* reaction cyclo[CH2CH2CH2CH2CH2]* → cyclo[CH2CH2CH2CH2CH]* + H* on Mo/N-terminated β-Mo2N(001): RPBE//rev-vdW-DF2 transition-state energy relative to the gas-phase reactant 1.24 eV
* amorphous Al2O3 with 7.2 OH per nm², Br atom (bonded to Ti; accepting an H bond from O; one of 2 alike) of intact adsorbed TiBr4, coverage 0.90 per nm²: r²SCAN ΔSCF on r²SCAN+rVV10 geometries (remark: its lab check passed, but had no case like this; one small patch, and a learned potential made the glass; the surface is metastable, as it has a lower form; partly dissociated, with a bond stretched by over 18%; a bond of the surface opens) Br 3d5/2 core-level binding energy (CLBE, from the surface's pre-adsorption vacuum level, aligned to one measured peak) 73.57 eV
* the gas-phase dissociation SbO2Cl → SbOCl + O: r²SCAN-D4//ωB97X-D3(BJ) (remark: not checked against measurements) BDE at 0 K 2.34 eV
* solid Co(C9H15O2)3 (C9H15O2 has SMILES CCCCC(C(C)=O)=C(C)[O-]), crystalline molecular solid, P-1 symmetry, primitive-cell Z = 2: r²SCAN-D4//rev-vdW-DF2 (remark: the same calculation in rev-vdW-DF2 missed its lab check on differences between like compounds) static sublimation energy without vibrational contributions 182.2 kJ/mol, Δ<sub>sub</sub>H at 298 K 177.7 kJ/mol, D4 London dispersion contribution to the sublimation energy (no vibrations) 118.5 kJ/mol
* wurtzite BeO (space group P6<sub>3</sub>mc, no. 186), vacant beryllium site (VBe), charge -2, atom: O with 3 Be at 1.54 to 1.55 Å, 1.8 Å from the defect: HSE06 ΔSCF on r²SCAN geometries (remark: such values missed their lab check) O 1s core-level shift relative to the perfect crystal -2.80 eV
* single N-for-O substitution in amorphous-phase InGaZnO<sub>4</sub>, O site originally coordinated by Ga (1.83 Å) and two Zn (1.93 and 1.96 Å): hybrid DFT (HSE06) (remark: a learned potential made the glass; not checked against measurements, and a related check on crystals missed; a single hole may be bound too weakly; one site in one model; includes a lasting rearrangement of the glass) correlation energy U including structural relaxation 0.78 eV
* transfer of HN(CH<sub>3</sub>)<sub>2</sub> from adsorbed Ta(HN(CH<sub>3</sub>)<sub>2</sub>)(NH) onto the N-terminated ε-TaN(10-11) surface to leave adsorbed Ta(NH): optB88-vdW//rev-vdW-DF2 (remark: this method puts whole depositions too far uphill) ΔE<sub>r</sub> (each adsorbed species calculated separately) -0.26 eV
* gas-phase reaction Sn(OAc)2 → Sn(OAc) + OAc: a collision-limit estimate on r²SCAN-D4//PBE0-D3(BJ) (remark: not checked against measurements) common logarithm of an upper bound on the high-pressure-limit rate constant in s⁻¹ at 200 °C -22.0, common logarithm of an upper bound on the high-pressure-limit rate constant in s⁻¹ at 300 °C -14.7, common logarithm of an upper bound on the high-pressure-limit rate constant in s⁻¹ at 400 °C -9.6
* SiZr (space group Cmcm, no. 63), vacant silicon site (VSi): r²SCAN + transition-state theory with r²SCAN vibrations (remark: this method missed its lab check on diffusion in compounds) log₁₀ of the defect's own diffusivity parallel to c (cm²/s, not multiplied by defect concentration) at 300 °C -9.7
* Cu<sub>2</sub>LiSi (space group Fm-3m, no. 225), single-crystalline, specularity parameter p = 0, average over crystal orientations: PBEsol + a Boltzmann size-effect model (remark: not checked against measurements; its bulk resistivity comes from a calculation that missed its lab check) film resistivity ρ at t = 5 nm, T = 295 K 13.3 micro-ohm cm, film resistivity ρ at t = 10 nm, T = 295 K 9.46 micro-ohm cm, film resistivity ρ at t = 20 nm, T = 295 K 7.32 micro-ohm cm, film resistivity ρ at t = 50 nm, T = 295 K 5.96 micro-ohm cm
* Ru(PF<sub>3</sub>)* on O-precovered Ru(0001), 9.8 O nm⁻², A = 1.02 nm²: r²SCAN+rVV10//rev-vdW-DF2 (remark: the same calculation in rev-vdW-DF2 missed its lab check on clean surfaces) energy of formation from Ru(s), HF(g), PH<sub>3</sub>(g) and H<sub>2</sub>(g) -1.21 eV
* amorphous In-Ga-Zn-O (In:Ga:Zn = 1:1:2), O atom (bonded to 1 Ga and 2 Zn; 3.86 Å from the defect) at an O vacancy holding two H (charge +2; as one H on metal and a hydroxyl; the missing O was bonded to 2 In and 2 Zn; nearest metals Zn at 1.8 Å, In at 2.1 Å, In at 2.4 Å, Zn at 3.0 Å and Ga at 3.4 Å): DFT (r2SCAN) (remark: such values missed their lab check; a learned potential made the glass) electric quadrupole coupling constant C_Q of the O-17 nucleus 4.51 MHz, asymmetry η<sub>Q</sub> of the quadrupole coupling tensor 0.76
* Ru(0001)/bcc Ta(110) CSL heterointerface containing B, 0.76 nm² of interface per solute atom, supercell with 6:5 surface cells, rotation angle 19.5°, in-plane strains in Ta of 0.2% and -1.8%: DFT (r2SCAN) (remark: not checked against measurements; an idealized interface, with no sites tried inside the Ta; the conductor would break within itself first) free-surface segregation energy from an interstitial site in bulk Ru (negative if bound) (solute on the Ta fracture surface) -1.19 eV
* C<sub>2</sub>H<sub>4</sub> adsorbate on (021)-oriented C49 TiSi<sub>2</sub> terminated by its Si plane (lattice constants a < c < b): RPBE//rev-vdW-DF2 (remark: the same calculation in rev-vdW-DF2 missed its lab check) adsorption energy (negative values indicate binding) -0.52 eV, ΔE<sub>f</sub> [CH<sub>4</sub>(g)/H<sub>2</sub>(g) reference] 1.91 eV
* wurtzite-type ZnO with magnesium substituted on 33.3% of the cation sites, (0001) film, +2% biaxial strain, one Zn<sub>32</sub>Mg<sub>16</sub>O<sub>48</sub> SQS: r²SCAN+rVV10 mass density 4.728 g/cm³, effective polar phonon frequency perpendicular to c 429 cm-1, effective polar phonon frequency along c 377 cm-1
* rs-MgO (16-f.u. supercell, 1 Mg replaced with Be), (111) film at +1% biaxial strain, space group Cm, pseudocubic axes a ≤ b ≤ c, single domain at 0 K and fixed strain: r²SCAN+rVV10 with PBEsol's Born charges and ε∞ (remark: this method missed its lab check; r2SCAN+rVV10 misses the rise in permittivity seen in real (Be,Mg)O films) avg. static dielectric constant κ 10.1, static relative permittivity along the film normal 9.95, static dielectric constant ε<sub>0</sub> in the a direction 10.0, static relative permittivity along the b axis 10.1, static k value in the c direction 10.1
* bare (-111)-oriented monoclinic HfO<sub>2</sub> surface, one impact of a neutral 25 eV Ar atom, incident along the normal, aimed at a point 0.1 Å from the highest atom, which is O, on a line that passes 0.10 Å from O at the top and 1.82 Å from Hf 0.9 Å below the top, slab at 0 K, at the moment of the greatest force on the projectile: r²SCAN molecular dynamics (remark: one trajectory, not a mean) force experienced by the projectile 26.4 eV/Å, projectile–nearest O distance 1.58 Å, depth of the incident particle beneath the highest host atom (negative when above) -1.26 Å, kinetic energy of the projectile 10.62 eV
* near-interface Si dangling bond backed by three N, Si<sub>3</sub>N<sub>4</sub> on the polar faces of GaN, 1.0 Å into the amorphous Si3N4 from interface 2, the N face, (000-1), of GaN against Si3N4, total charge 0, reaction: Si• + H2O → Si-OH + H: HSE06 + transition-state theory with a kT/h prefactor (remark: one path at one site in one model; the released atom ends up bonded, not free; not checked against measurements) log10(k<sub>f</sub>/s⁻¹) with zero-point energy correction at 125 °C 9.1, log10(k<sub>f</sub>/s⁻¹) with zero-point energy correction at 400 °C 10.9
* sinoite (N<sub>2</sub>OSi<sub>2</sub>), zinc replacing silicon (ZnSi), charge 0, spin 1, about C1 symmetry, nucleus: Zn with 1 O at 1.82 Å and 3 N at 1.92 to 1.99 Å, part of the defect, 1.95 Å from the atom with the most spin: PBEsol on HSE06 geometries zinc-67 nuclear quadrupole coupling constant (NQCC) 19.8 MHz, net unpaired spin inside the atomic Voronoi polyhedron 0.088 electrons
* glassy Zn<sub>2</sub>SiO<sub>4</sub>, reaction Zn-O + H2O → Zn-OH + H-O of one molecule with one Zn-O bond, at one 2.09 Å bond picked for a low product, with the attacked Zn bonded to 4 O, and the leaving O to 1 Si and 2 Zn at angles of 97° and 137° to the bond: PBE0-D3(BJ) on r²SCAN+rVV10 geometries (remark: a learned potential made the glass; a higher saddle may lie on the way) computed transition-state band gap at Γ 4.90 eV
* B-O<sub>5</sub>Ta<sub>2</sub> (space group C2/c, no. 15), interstitial potassium (K<sub>i</sub>): r²SCAN with HSE06 band edges (remark: a lower state may be missing) q<sub>max</sub> (stable charge states) 1 e, lower end of the stable charge-state range 0.00 e
* Hf<sub>2</sub>Si (space group I4/mcm, no. 140), geometry optimized at the r²SCAN level: hybrid DFT (HSE06) mean Fermi velocity v<sub>F</sub> 6.34 ×10⁵ m/s
* [B(C<sub>2</sub>O<sub>4</sub>)(OH)(H<sub>2</sub>O)](aq), tetrahedral, singlet, ligand bound by 2 carboxyl O; ligand, in any protonation state: oxalate: ωB97M-V/SMD//B3LYP-D4 with no outer waters IAO-derived charge on the boron atom 0.99 e, intrinsic atomic orbital charge on the oxalate ligand -1.02 e, OH ligand charge (IAO) -0.35 e, OH2 ligand group charge from intrinsic atomic orbital analysis 0.38 e, IAO partial charge of the most positively charged hydrogen atom 0.473 e
* gaseous BMe(PH3), name: methyl(phosphine)boron: ωB97X-D3(BJ) (remark: a ground state's spin is unsure) interatomic distance d(B-C) 1.568 Å, interatomic distance d(B-P) 1.802 Å, θ(C–B–P) 139 deg
* a regular Si-O bond near the interface of orthorhombic Hf0.5Zr0.5O2(100) on amorphous SiO2, 0.6 Å into the amorphous SiO2 from interface 1, total charge 0, reaction: Si-O + H2 → Si-H + H-O: RPBE (remark: one path at one site in one model; may include a change elsewhere in the stack; not checked against measurements) energy of the initial state with respect to the neutral site plus free H<sub>2</sub> 0.10 eV, transition-state energy, E<sub>TS</sub>, with the bare neutral site and H<sub>2</sub> in the gas phase as the energy zero 2.83 eV, ΔE<sub>FS</sub> vs. neutral site + H<sub>2</sub>(g) 2.23 eV
* equilibrium in water between reactants [Au(H<sub>2</sub>O)<sub>2</sub>]⁺ + C<sub>3</sub>H<sub>4</sub>N<sub>2</sub> and products [Au(C<sub>3</sub>H<sub>4</sub>N<sub>2</sub>)(H<sub>2</sub>O)]⁺ + H<sub>2</sub>O, ligand, in any protonation state: imidazole: ωB97M-V/SMD//B3LYP-D4 with 12 explicit outer waters (remark: this method missed its lab check; the method's mean absolute error on like measurements is 1.8 log units) log K for binding at 25 °C 9.4, standard-state reaction Gibbs free energy (25 °C) -53.5 kJ/mol
* α-cristobalite SiO2(101) with 4.9 single silanols per nm², C atom (in C3H11HfO6Ti; bonded to 3 H and O; one of 3 alike) of the adsorbed product of the step Hf-O-H* + Ti(OMe)4 → Hf-O-Ti(OMe)3* + MeOH (earlier: HfCl4 binds at O-H and loses Cl as HCl, then H2O replaces the grafted group's Cl with OH, releasing HCl (three times)), coverage 0.61 per nm²: HSE06 ΔSCF on r²SCAN+rVV10 geometries (remark: its lab check passed, but had no case like this; the product may have lower forms) C 1s core-level binding energy (CLBE, from the surface's pre-adsorption vacuum level, aligned to one measured peak) 292.63 eV
* amorphous WO<sub>3</sub> surface bearing 4.1 OH groups per square nanometer, a model of the native oxide on W metal, reaction O-H* + Ru(PhEt)(Et-chd) → O-Ru(Et-chd)(PhEt·H)* (Ru(PhEt)(Et-chd) = (1-ethyl-1,4-cyclohexadiene)(ethylbenzene)ruthenium), supercell area of 1.46 nm²: optB88-vdW//r²SCAN+rVV10 (remark: r2SCAN+rVV10 missed its lab check on barriers; a lower path may exist; one patch of a glass that a learned potential made) saddle-point energy relative to the isolated reactants -0.65 eV, largest barrier from any local minimum along the path 1.19 eV
* wurtzite-type AlN with strontium substituted on 25% and hafnium on 25% of the cation sites, no applied stress, one SQS realization with cell contents Al<sub>24</sub>Sr<sub>12</sub>Hf<sub>12</sub>N<sub>48</sub>: DFT-PBEsol ε<sub>⊥</sub>^S (static, E ⊥ c) 12.93, c-axis static dielectric constant, strain-clamped 16.01
* the reaction AlCl2* → AlCl* + Cl* on Mo(110): RPBE//rev-vdW-DF2 (remark: this method puts whole depositions too far uphill) ΔE<sub>r</sub> (each adsorbed species calculated separately) -0.83 eV
* the aqueous cleavage of the Ga-N bond of Ga(OH)2(H2O)-NH2 (a cluster model of GaN) by acid hydrolysis with H3O⁺, 3 further explicit waters, etchant at 1 mol/L, hydrolysis: ωB97M-V/SMD//B3LYP-D4 (remark: this method missed its lab check; the change with temperature is unreliable; the metal has fewer neighbors than in many solids, so may react far more easily than its film; the metal may hold too few waters; ωB97M-V's barriers on metals are below measured ones) effective activation Gibbs energy at 80 °C (maximum rise above the lowest preceding minimum, reactants included) 51.7 kJ/mol, per-bond log10 TST rate (rate in s⁻¹) for 1 M etchant at T = 80 °C 5.2, effective activation Gibbs energy at 160 °C (maximum rise above the lowest preceding minimum, reactants included) 68.0 kJ/mol, per-bond log10 TST rate (rate in s⁻¹) for 1 M etchant at T = 160 °C 4.7
* F-adsorbed InP(110) (θ = 12.2 F/nm², initially adsorbate-free surface), removal of one surface atom as InF3(g), cell area 1.47 nm²: r²SCAN+rVV10 (remark: not checked against measurements; a rebuilt layer, which a real surface needn't reach; an upper bound) minimum removal energy over the sites sampled, any ligands coming from the surface 5.41 eV